Simulation summary

With r²SCAN, we obtain for the (110) surface of CoIr4 in I4/m (ending in half a plane of Co over Ir) a local magnetic moment of the topmost Co atoms of 2.20 μ_B.

Calculations on the (100) facet of L10 CoNi (a half layer of Co termination above Ni) with r²SCAN yield a local magnetic moment of the topmost Co atoms of 2.05 μ_B and a local magnetic moment of the topmost Ni atoms of 0.87 μ_B.

Calculations on the (001) facet of RuOF<sub>2</sub> in Immm, no. 71 (F termination above RuO) with r2SCAN+rVV10 yield a local magnetic moment of the topmost Ru atoms of 0.55 μ_B.

Calculations on the (111) surface of CuCr2Se4 in Fd-3m (ending in half a plane of Cr over Cu) with r²SCAN yield a local magnetic moment of the topmost Cr atoms of 3.25 μ_B.